## zinc blende GaSb [F-43m], +1% uniaxial strain along [001]
PW91 results
E(ε) − E(0): 0.412 meV per atom
uniaxial stress σ (positive in tension): 0.539 GPa

## antifluorite K2Te, +2% uniaxial strain along [001]
DFT-PBEsol results
E(ε) − E(0): 0.769 meV per atom
uniaxial stress σ (positive in tension): 0.383 GPa

## trigonal CdAs2O6 [P-31m], +1.5% uniaxial strain along [0001]
PET-OMAD-S (machine-learned potential) results
E(ε) − E(0): 1.037 meV per atom
uniaxial stress σ (positive in tension): 1.956 GPa

## tetragonal ordered ZnSe0.5Te0.5 [P-4m2], -3.6% biaxial strain in the (001) plane, other dimensions held
MACE-MPA-0 (machine-learned potential) results
E(ε) − E(0): 25.48 meV per atom
avg. in-plane stress (+ = tension): -4.586 GPa

## Au [Fm-3m], +3% biaxial strain in the (110) plane, other dimensions held
EAM (force field) results
E(ε) − E(0): 30.92 meV per atom
avg. in-plane stress (+ = tension): 8.971 GPa

## hexagonal YSeH [P-6m2], +0.8% uniaxial strain along [11-20]
AM05 results
E(ε) − E(0): 0.530 meV per atom
uniaxial stress σ (positive in tension): 1.287 GPa

## trigonal CaGaSiH [P3m1], +3% biaxial strain in the (0001) plane
MACE-MPA-0 (machine-learned potential) results
E(ε) − E(0): 13.31 meV per atom
avg. in-plane stress (+ = tension): 3.981 GPa

## trigonal GaBPSb [P3m1], -4.5% uniaxial strain along [0001]
DFT-PBE results
E(ε) − E(0): 29.26 meV per atom
uniaxial stress σ (positive in tension): -10.77 GPa

## ZnTe [F-43m], -1.2% biaxial strain in the (001) plane
Stillinger-Weber (force field) results
E(ε) − E(0): 1.766 meV per atom
avg. in-plane stress (+ = tension): -0.838 GPa

## β-cristobalite SiO2 [I-42d], +1% biaxial strain in the (001) plane
non-SCC DFTB (tight binding) results
E(ε) − E(0): 0.346 meV per atom
avg. in-plane stress (+ = tension): 0.396 GPa

## tetragonal K2PdBr4 [P4/mmm], +3% uniaxial strain along [001]
WC results
E(ε) − E(0): 1.445 meV per atom
uniaxial stress σ (positive in tension): 0.476 GPa

## rhombohedral perovskite LaAlO3, -0.5% biaxial strain in the (0001) plane
PET-OMat-S (machine-learned potential) results
E(ε) − E(0): 0.720 meV per atom
avg. in-plane stress (+ = tension): -2.093 GPa

## cubic KTaO3 [Pm-3m], +2.4% biaxial strain in the (001) plane
DFT-PBE results
E(ε) − E(0): 19.39 meV per atom
avg. in-plane stress (+ = tension): 9.673 GPa

## hexagonal LiBC [P6_3/mmc], +1% uniaxial strain along [1-100], other dimensions held
CHGNet 0.3.0 (machine-learned potential) results
E(ε) − E(0): 1.245 meV per atom
uniaxial stress σ (positive in tension): 4.474 GPa

## hcp Lu, +1% uniaxial strain along [0001]
PET-OMAD-S (machine-learned potential) results
E(ε) − E(0): 0.743 meV per atom
uniaxial stress σ (positive in tension): 0.882 GPa

## hexagonal ScAuGe [P6_3mc], +1% biaxial strain in the (0001) plane
DFT (r2SCAN) results
E(ε) − E(0): 3.099 meV per atom
avg. in-plane stress (+ = tension): 2.612 GPa